DFT results

Task: estimate the r²SCAN+rVV10 result for C13H8Br2INO (P-1).
Answer: N quadrupolar coupling constant CQ (absolute value) 3.81 MHz, maximum nitrogen nuclear quadrupole resonance (NQR) frequency 2.87 MHz, iodine electric field gradient (Vzz) 107 ×10²¹ V/m², EFG asymmetry parameter η at the I site 0.06, I quadrupolar coupling constant CQ (absolute value) 1778 MHz and maximum iodine nuclear quadrupole resonance (NQR) frequency 533 MHz